Crystal & Symmetry & Case & Functional & Remark & Theoretical minimum direct energy gap [eV] \\
\hline
antimony telluroiodide & C2/m, #12 & structure relaxed with r2SCAN+rVV10 & B3LYP & it relaxed far from the starting structure & 2.01 \\